r²SCAN+rVV10 predicts that Pnma LaLuO3(100) on Fm-3m Pd(100) (remark: an idealized interface; this method failed its lab check) has a reciprocal of the relaxed-ion interface capacitance per unit area of 0.2 m²/F and a relaxed-ion EOT penalty of 0.1 Å.

r²SCAN+rVV10 gives K(110) on TaN(11−20) (ε-TaN structure) a work of separation of 1.02 J m⁻², a W_ad (capped at 2γ_metal) of 0.26 J m⁻², a Young–Dupré contact angle of 0 deg and an interlayer distance at the interface of 2.48 Å.